First-principles data

Within r2SCAN+rVV10, MnSeAt in Pmmn is found to have an E_form of -0.58 eV per atom.

Y2SbSe in Pmmn was studied in r2SCAN+rVV10, where its E_form equals -1.73 eV per atom.

ScZrTi2P2 in I4mm was studied in r2SCAN, where its E_form equals -1.26 eV per atom.

Fe2(TeO3)3 in No. 62 was studied in r2SCAN+U, where its E_form equals -1.35 eV per atom.

LiAc2IrO6 in No. 14 was studied in r2SCAN, where its E_form equals -2.59 eV per atom.

Within r2SCAN+rVV10, RaSr5Te6 in No. 12 is found to have an E_form of -2.02 eV per atom.

Within r2SCAN, HfZr2Pt9 in No. 123 is found to have an E_form of -1.12 eV per atom.

Within r2SCAN, Hf3Zn7Al2 in No. 166 is found to have an E_form of -0.25 eV per atom.